First-principles data

optB88-vdW//rev-vdW-DF2 run on SiHCl3(ads) → SiHCl2(ads) + Cl(ads) on WSi2(112) (tetragonal, Si termination, Br precoverage 6.4 nm⁻²), 1.24 nm² cell (remark: the same calculation in rev-vdW-DF2 missed its lab check on clean surfaces' barriers; the surface itself rearranges; the layer rearranges into a higher form than its reference, and a lower one may exist; the layer has a lower arrangement that the search missed; the barrier may be too high, as the path starts above the reactants' lowest state) finished: reverse activation barrier from the separately adsorbed products = 1.73 eV
rev-vdW-DF2 run on SiH3CH3(ads) → CH3(ads) + SiH3(ads) on NbSi2(10-12) (Si termination, I precoverage 5.2 nm⁻²), 1.53 nm² cell (remark: this method missed its lab check on clean surfaces' barriers; the layer rearranges into a higher form than its reference, and a lower one may exist; an adsorbed state may be short-lived; the surface itself rearranges; a lower path, on which other bonds change too, may exist) finished: reverse activation barrier from the separately adsorbed products = 2.47 eV
RPBE//rev-vdW-DF2 run on dissociation of adsorbed NiCl2 into adsorbed NiCl and adsorbed Cl on Ni-terminated δ-Ni2Si(100), axes ordered b < a < c, at a N(CH3)2 precoverage of 3.8 nm⁻², 1.05 nm² cell (remark: the layer rearranges into a higher form than its reference, and a lower one may exist; the surface itself rearranges) finished: reverse activation barrier from the separately adsorbed products = 0.64 eV
optB88-vdW//rev-vdW-DF2 run on reaction Al(hfac)* → Al* + hfac* on Al-terminated θ-CuAl2(001) precovered with 8.2 F per nm², 1.83 nm² cell, hfac: hexafluoroacetylacetonate (remark: the same calculation in rev-vdW-DF2 missed its lab check on clean surfaces' barriers; the surface itself rearranges; the layer rearranges into a lower form than its reference; an adsorbed state may be short-lived; the barrier may be too high, as the path starts above the reactants' lowest state; the layer rearranges into a higher form than its reference, and a lower one may exist; may include a further rebuilding of the surface) finished: reverse activation barrier from the separately adsorbed products = 1.41 eV